According to r²SCAN, monoclinic Cu2CoRhO4 (space group P2/m) has a formation energy of -0.94 eV/atom.
According to vdW-DF3-opt2, TiIrP (space group F-43m) has a formation energy of -0.92 eV/atom.
According to r2SCAN+rVV10, Cs2CdPb4 (space group Imm2) has a formation energy of -0.20 eV/atom.
At the r2SCAN+D4 level, orthorhombic Lu2AgCuSe4 (space group Pmn21) shows a formation energy of -1.34 eV/atom.